Computed values

γ''-NbNi3(112) in I4/mmm, no. 139 | PET-MAD, on structures that it relaxed and DFT didn't (remark: on (112), with the saddle 0.28 eV below the gas) | dissociative adsorption barrier of gas-phase H2O (MLIP, on MLIP-relaxed structures): 0.00 eV
KHf2N3 in P63/mmc, no. 194 | r²SCAN | E_f: -1.6 eV/atom
CsRbC2O4 in Pmc21, (110) surface, another cut | r2SCAN+rVV10 (remark: may be polar) | surface energy γ: 0.9 J/m²
BaNi2(AsO4)2 in R-3, no. 148 | r2SCAN+U+rVV10 | net spin moment: 0.0 μ_B/atom